Calculated properties

Sc2OsPt (space group Fm-3m) by DFT-r2SCAN => bulk modulus 170 GPa
Ca<sub>3</sub>As<sub>2</sub> (space group R-3c) by DFT-r2SCAN => bulk modulus 40 GPa
V<sub>3</sub>Si<sub>2</sub>O<sub>8</sub> (space group P2<sub>1</sub>/c) by r2SCAN+rVV10 => bulk modulus 141 GPa
GeTe<sub>2</sub> (space group I-42d) by r2SCAN+rVV10 => bulk modulus 16 GPa
Ru<sub>3</sub>Pt (space group Pm-3m) by DFT-r2SCAN => bulk modulus 323 GPa
Cu<sub>2</sub>InO<sub>4</sub> (space group I4<sub>1</sub>/a) by r2SCAN+U => bulk modulus 176 GPa
HfTiC<sub>2</sub> (space group R-3m) by r2SCAN+rVV10 => bulk modulus 254 GPa
NbTeSe (space group P2<sub>1</sub>/m) by r2SCAN+D4 => bulk modulus 32 GPa
YWB<sub>4</sub> (space group Immm) by DFT-r2SCAN => bulk modulus 242 GPa
TaV<sub>3</sub>C (space group Pnma) by DFT-r2SCAN => bulk modulus 247 GPa
RhGe (space group Pnma) by DFT (LDA) => bulk modulus 188 GPa
MnTeO3 (space group Pnma) by r2SCAN+U => bulk modulus 86 GPa
ZnAl<sub>2</sub>O<sub>4</sub> spinel by DFT-r2SCAN => bulk modulus 213 GPa [observed: bulk modulus = 208.5 GPa (gahnite, adiabatic, Brillouin scattering)]
RaMo(AsO<sub>4</sub>)<sub>2</sub> (space group C2/m) by r2SCAN+U => bulk modulus 56 GPa
Cu<sub>24</sub>RhTi<sub>3</sub>Mo<sub>4</sub>Se<sub>32</sub> (space group I-42m) by DFT-r2SCAN => bulk modulus 37 GPa
EuLu2O4 (space group Pnma) by DFT-r2SCAN => bulk modulus 135 GPa
HfF<sub>4</sub> (space group C2/c) by DFT-r2SCAN => bulk modulus 149 GPa
NaGdI4 (space group P2/c) by DFT-r2SCAN => bulk modulus 14 GPa
ZnSnAsP (space group I212121) by DFT-r2SCAN => bulk modulus 68 GPa
Cr8WMo7F48 (space group R-3) by r2SCAN+U => bulk modulus 32 GPa
CuHg2GaTe4 (space group I-42m) by r2SCAN+rVV10 => bulk modulus 49 GPa
CsMn<sub>2</sub>P<sub>2</sub> (space group I4/mmm) by DFT-r2SCAN => bulk modulus 31 GPa
BaTiF<sub>6</sub> (space group R-3m) by DFT-r2SCAN => bulk modulus 59 GPa
Y<sub>2</sub>Zn<sub>15</sub>Al<sub>2</sub> (space group R-3m) by DFT-r2SCAN => bulk modulus 95 GPa